DFT results

When CuAu-ordered AlGaN2 in P-4m2 is calculated with r²SCAN, the computed smallest direct gap is 3.146 eV.
We ran HSE06@PBE on lead zirconate in I4/m and found that its computed smallest direct gap is 3.516 eV.
When HgSe in P3221 is calculated with HSE, the computed smallest direct gap is 1.990 eV. In experiments on HgSe (F-43m), the band gap is 0.0 eV (zero-gap material).
We ran HSE06@PBE on GaAl2As3 in I-4m2 ((001) biaxial strain, ε = +2%) and found that its computed smallest direct gap is 1.478 eV.